DFT results

With r2SCAN+SOC, we obtain for tetragonal W5Mo in P4/mmm, tetragonal (at the lattice parameters of Nb5Mo) a density of states within about 0.2 eV of the Fermi level of 0.445 states/eV per atom. Calculations on cubic Fe5Al3 in Im-3m, cubic with DFT-HSE06 yield a formation energy of -0.12 eV per atom. With DFT-PBEsol, we obtain for orthorhombic KCaBr3 (potassium calcium bromide) in Cmcm, orthorhombic (under biaxial strain of -0.75% in the (001) plane) an energy relative to the unstrained cell of 0.398 meV/atom and a mean in-plane stress, positive in tension of -0.275 GPa. With AK13, we obtain for LiTaO2 in P63/mmc a mean electron effective mass of 1.73 electron masses.